| Crystal | System | Theory | Remark | Result |
|---|---|---|---|---|
| amorphous In-Ga-Zn oxide (In:Ga:Zn = 10:1:1) | O atom (bonded to 3 In at 2.09 to 2.18 Å), defect-free, quenched sample 2 | HSE06 on r2SCAN geometries | such values missed their lab check; a learned potential made the glass | quadrupole coupling C_Q of ¹⁷O 5.44 MHz |
| amorphous Ga2O3 | O atom (bonded to 3 Ga; 1.85 Å from the defect) at interstitial H (charge -1; as a hydroxyl; nearest metals Ga at 2.4 Å, Ga at 2.5 Å, Ga at 2.5 Å, Ga at 2.6 Å and Ga at 2.9 Å) | HSE06 on r2SCAN geometries | such values missed their lab check; a learned potential made the glass; metals trap two of the electrons, and in HSE06 such forms are almost never as stable as charge +1 | quadrupole coupling C_Q of ¹⁷O 4.35 MHz |
| non-crystalline In–Ga–Zn oxide with [In]:[Ga]:[Zn] = 4:1:1 | O atom (neighbours In at 2.11 Å (which has 5 O), In at 2.12 Å (5 O), In at 2.13 Å (6 O), Zn at 2.15 Å (4 O); 2.58 Å from the defect) at an O vacancy holding one H (charge +1; as H on metal; the missing O was bonded to 3 In and 1 Zn; nearest metals Zn at 1.9 Å, In at 2.1 Å, In at 2.2 Å, In at 2.4 Å and In at 3.6 Å) | r2SCAN | such values missed their lab check; a learned potential made the glass | quadrupole coupling C_Q of ¹⁷O 3.00 MHz; field-gradient asymmetry η 0.58 |
| non-crystalline In–Ga–Zn oxide with [In]:[Ga]:[Zn] = 1:3:2 | O atom (bonded to 2 Ga and 1 Zn; 3.65 Å from the defect) (the lower in coupling of 2 such) at interstitial H (charge -1; as H on metal; nearest metals Ga at 1.6 Å, Ga at 2.4 Å, Zn at 2.4 Å, Ga at 2.8 Å and Zn at 2.9 Å) | LAK on r2SCAN geometries | such values missed their lab check; a learned potential made the glass; usually not the lowest form at this charge; includes a lasting rearrangement of the glass | quadrupole coupling C_Q of ¹⁷O 4.29 MHz |
| amorphous InGaZnO4 | O atom (of a hydroxyl; neighbours Zn at 2.03 Å (which has 4 O), In at 2.19 Å (5 O), Zn at 2.42 Å (5 O); H at 0.977 Å; 0.98 Å from the defect) at interstitial H (charge +1; as a hydroxyl; nearest metals Ga at 2.3 Å, Zn at 2.5 Å, Zn at 2.5 Å, In at 2.6 Å and Zn at 2.7 Å) | HSE06 on r2SCAN geometries | such values missed their lab check; a learned potential made the glass | quadrupole coupling C_Q of ¹⁷O -5.53 MHz; field-gradient asymmetry η 0.84 |
| non-crystalline In–Ga–Zn oxide with [In]:[Ga]:[Zn] = 3:1:1 | O atom (bonded to 2 In, 1 Ga and 1 Zn; 2.22 Å from the defect) at an O vacancy holding one H (charge -1; as H on metal; the missing O was bonded to 2 In and 2 Zn; nearest metals Ga at 1.6 Å, In at 1.6 Å, Zn at 2.1 Å, Ga at 3.2 Å and Zn at 3.4 Å) | HSE06 on r2SCAN geometries | such values missed their lab check; a learned potential made the glass; it may ionize in a larger cell; metals trap two of the electrons, and in HSE06 such forms are almost never as stable as charge +1 | quadrupole coupling C_Q of ¹⁷O 2.72 MHz |
| non-crystalline In–Ga–Zn oxide with [In]:[Ga]:[Zn] = 2:1:2 | O atom (bonded to 2 Ga and 1 Zn at 1.84 to 1.96 Å), sample 3, generated by quenching, no defect introduced | HSE06 on r2SCAN geometries | such values missed their lab check; a learned potential made the glass | quadrupole coupling C_Q of ¹⁷O 4.70 MHz |
| amorphous In-Ga-Zn oxide (In:Ga:Zn = 1:2:1) | O atom (bonded to 1 In and 2 Zn; 2.78 Å from the defect) at an O vacancy holding one H (charge +1; as H on metal; the missing O was bonded to 1 Ga and 3 Zn; nearest metals Zn at 1.7 Å, Zn at 1.9 Å, Zn at 2.1 Å, Ga at 2.7 Å and In at 3.5 Å) | HSE06 on r2SCAN geometries | such values missed their lab check; a learned potential made the glass | quadrupole coupling C_Q of ¹⁷O 4.92 MHz |
| non-crystalline In<sub>2</sub>O<sub>3</sub> | O atom (of a hydroxyl; neighbours In at 2.23 Å (which has 6 O), In at 2.26 Å (6 O), In at 2.29 Å (6 O); H at 0.973 Å; 0.97 Å from the defect) at interstitial H (charge -1; as a hydroxyl; nearest metals In at 2.7 Å, In at 2.9 Å, In at 2.9 Å, In at 3.0 Å and In at 3.2 Å) | r2SCAN | such values missed their lab check; a learned potential made the glass; the structure isn't a minimum in HSE06; it may ionize in a larger cell; metals trap two of the electrons, and in HSE06 such forms are almost never as stable as charge +1; includes a lasting rearrangement of the glass | quadrupole coupling C_Q of ¹⁷O -5.67 MHz; field-gradient asymmetry η 0.05 |
| amorphous In-Ga-O with In:Ga = 1:1 | O atom (bonded to 1 In and 2 Ga at 1.82 to 2.18 Å), sample 3, generated by quenching, no defect introduced | LAK on r2SCAN geometries | such values missed their lab check; a learned potential made the glass | quadrupole coupling C_Q of ¹⁷O 4.26 MHz |
| amorphous Ga-Zn-O with Ga:Zn = 2:1 | O atom (bonded to 2 Ga and 1 Zn at 1.85 to 1.99 Å), sample 1, generated by quenching, no defect introduced | HSE06 on r2SCAN geometries | such values missed their lab check; a learned potential made the glass | quadrupole coupling C_Q of ¹⁷O 4.55 MHz |
| amorphous In-Zn oxide (In:Zn = 5:1) | O atom (bonded to 4 In; 3.90 Å from the defect) at an O vacancy (charge +2; the missing O was bonded to 4 In; nearest metals In at 2.1 Å, In at 2.2 Å, In at 2.3 Å, In at 2.3 Å and In at 3.4 Å) | HSE06 on r2SCAN geometries | such values missed their lab check; a learned potential made the glass; includes a lasting rearrangement of the glass | quadrupole coupling C_Q of ¹⁷O -1.29 MHz |
| amorphous In-Ga-O with In:Ga = 2:1 | O atom (bonded to 2 In and 2 Ga; 3.81 Å from the defect) at interstitial H (charge -1; as a hydroxyl; nearest metals Ga at 2.4 Å, In at 2.5 Å, Ga at 2.6 Å, In at 2.6 Å and In at 2.7 Å) | HSE06 on r2SCAN geometries | such values missed their lab check; a learned potential made the glass; metals trap two of the electrons, and in HSE06 such forms are almost never as stable as charge +1; the sign means little, as η is near 1 | quadrupole coupling C_Q of ¹⁷O 3.31 MHz |
| amorphous In-Ga-Zn oxide (In:Ga:Zn = 2:1:3) | O atom (bonded to 2 In and 1 Ga; 3.75 Å from the defect) at interstitial H (charge -1; as H on metal; nearest metals In at 1.7 Å, Ga at 2.6 Å, Zn at 2.7 Å, Ga at 2.8 Å and Zn at 3.1 Å) | LAK on r2SCAN geometries | such values missed their lab check; a learned potential made the glass; usually not the lowest form at this charge; includes a lasting rearrangement of the glass | quadrupole coupling C_Q of ¹⁷O -4.83 MHz |
| amorphous Ga-Zn-O with Ga:Zn = 1:2 | O atom (bonded to 1 Ga and 2 Zn; 3.19 Å from the defect) at an O vacancy (charge +2; the missing O was bonded to 1 Ga and 2 Zn; nearest metals Zn at 2.5 Å, Zn at 2.5 Å, Ga at 2.9 Å, Ga at 3.1 Å and Ga at 3.4 Å) | r2SCAN | such values missed their lab check; a learned potential made the glass; includes a lasting rearrangement of the glass | quadrupole coupling C_Q of ¹⁷O 4.75 MHz; field-gradient asymmetry η 0.21 |
| amorphous In-Ga oxide (In:Ga = 3:1) | O atom (bonded to 3 In and 1 Ga; 1.64 Å from the defect) at an O vacancy (charge +2; the missing O was bonded to 4 In and 1 Ga; nearest metals Ga at 2.2 Å, In at 2.2 Å, In at 2.4 Å, In at 2.5 Å and In at 2.6 Å) | HSE06 on r2SCAN geometries | such values missed their lab check; a learned potential made the glass; includes a lasting rearrangement of the glass | quadrupole coupling C_Q of ¹⁷O 2.53 MHz |
| amorphous In-Zn-O with In:Zn = 2:1 | O atom (bonded to 3 In; 2.43 Å from the defect) at an O vacancy holding two H (charge 0; as two H on metals; the missing O was bonded to 2 In and 2 Zn; nearest metals In at 2.1 Å, Zn at 2.2 Å, Zn at 2.3 Å, In at 2.3 Å and Zn at 3.3 Å) | r2SCAN | such values missed their lab check; a learned potential made the glass | quadrupole coupling C_Q of ¹⁷O 4.30 MHz; field-gradient asymmetry η 0.36 |
| amorphous Ga-Zn-O with Ga:Zn = 1:1 | O atom (bonded to 2 Ga and 1 Zn; 3.03 Å from the defect) at an O vacancy holding one H (charge -1; as H on metal; the missing O was bonded to 3 Ga; nearest metals Ga at 1.8 Å, Ga at 1.9 Å, Ga at 2.3 Å, Zn at 3.1 Å and Zn at 3.2 Å) | LAK on r2SCAN geometries | such values missed their lab check; a learned potential made the glass; metals trap two of the electrons, and in HSE06 such forms are almost never as stable as charge +1 | quadrupole coupling C_Q of ¹⁷O 5.62 MHz |
| amorphous In-Ga-O with In:Ga = 1:5 | O atom (bonded to 1 In and 2 Ga at 1.85 to 2.42 Å), sample 1, generated by quenching, no defect introduced | HSE06 on r2SCAN geometries | such values missed their lab check; a learned potential made the glass; the sign means little, as η is near 1 | quadrupole coupling C_Q of ¹⁷O -3.56 MHz |
| amorphous Ga-Zn-O with Ga:Zn = 1:5 | O atom (neighbours Ga at 1.88 Å (which has 4 O), Zn at 1.96 Å (4 O), Zn at 2.09 Å (4 O), Zn at 2.18 Å (4 O); 2.66 Å from the defect) at an O vacancy (charge +2; the missing O was bonded to 1 Ga and 2 Zn; nearest metals Zn at 2.3 Å, Zn at 2.6 Å, Zn at 2.7 Å, Zn at 2.7 Å and Ga at 3.1 Å) | LAK on r2SCAN geometries | such values missed their lab check; a learned potential made the glass; includes a lasting rearrangement of the glass | quadrupole coupling C_Q of ¹⁷O 3.37 MHz; field-gradient asymmetry η 0.29 |
| non-crystalline In–Ga–Zn oxide with [In]:[Ga]:[Zn] = 1:1:2 | O atom (bonded to 3 Zn; 3.03 Å from the defect) at interstitial H (charge -1; as H on metal; nearest metals Zn at 1.7 Å, Zn at 1.8 Å, Ga at 2.2 Å, Zn at 2.9 Å and Zn at 3.1 Å) | LAK on r2SCAN geometries | such values missed their lab check; a learned potential made the glass; usually not the lowest form at this charge; includes a lasting rearrangement of the glass | quadrupole coupling C_Q of ¹⁷O 4.47 MHz |
| non-crystalline In–Ga–Zn oxide with [In]:[Ga]:[Zn] = 2:1:1 | O atom (bonded to 3 In and 1 Zn; 3.13 Å from the defect) at an O vacancy (charge 0; the missing O was bonded to 2 In and 2 Zn; nearest metals Zn at 1.6 Å, In at 1.9 Å, In at 2.2 Å, Zn at 2.4 Å and In at 3.5 Å) | r2SCAN | such values missed their lab check; a learned potential made the glass | quadrupole coupling C_Q of ¹⁷O 1.53 MHz; field-gradient asymmetry η 0.13 |
| amorphous In-Zn-O with In:Zn = 1:1 | O atom (bonded to 3 In and 1 Zn at 2.00 to 2.39 Å), sample 1, generated by quenching, no defect introduced | HSE06 on r2SCAN geometries | such values missed their lab check; a learned potential made the glass | quadrupole coupling C_Q of ¹⁷O 2.49 MHz |
| non-crystalline In–Ga–Zn oxide with [In]:[Ga]:[Zn] = 3:2:1 | O atom (bonded to 2 In, 1 Ga and 1 Zn; to 2 In and 1 Ga without the defect; 3.16 Å from the defect) at an O vacancy (charge 0; the missing O was bonded to 2 In, 1 Ga and 1 Zn; nearest metals Zn at 1.7 Å, Ga at 1.7 Å, In at 2.6 Å, In at 3.0 Å and In at 3.7 Å) | HSE06 on r2SCAN geometries | such values missed their lab check; a learned potential made the glass | quadrupole coupling C_Q of ¹⁷O 4.46 MHz |
| non-crystalline In–Ga–Zn oxide with [In]:[Ga]:[Zn] = 1:1:4 | O atom (bonded to 1 In, 1 Ga and 2 Zn; 3.00 Å from the defect) at an O vacancy (charge +2; the missing O was bonded to 1 In and 3 Zn; nearest metals In at 1.6 Å, Zn at 2.5 Å, Zn at 2.5 Å, Zn at 2.7 Å and Ga at 3.0 Å) | HSE06 on r2SCAN geometries | such values missed their lab check; a learned potential made the glass | quadrupole coupling C_Q of ¹⁷O -2.95 MHz |
| non-crystalline In–Ga–Zn oxide with [In]:[Ga]:[Zn] = 2:2:1 | O atom (bonded to 2 In and 1 Ga; 2.34 Å from the defect) at interstitial H (charge +1; as a hydroxyl; nearest metals In at 2.6 Å, In at 2.8 Å, In at 2.9 Å, In at 3.0 Å and Ga at 3.1 Å) | HSE06 on r2SCAN geometries | such values missed their lab check; a learned potential made the glass | quadrupole coupling C_Q of ¹⁷O 6.23 MHz |
| amorphous In-Ga-O with In:Ga = 1:2 | O atom (bonded to 1 In and 3 Ga; 3.27 Å from the defect) at an O vacancy (charge +2; the missing O was bonded to 1 In and 2 Ga; nearest metals Ga at 1.7 Å, Ga at 1.9 Å, In at 2.2 Å, In at 3.2 Å and Ga at 3.5 Å) | LAK on r2SCAN geometries | such values missed their lab check; a learned potential made the glass | quadrupole coupling C_Q of ¹⁷O -2.16 MHz |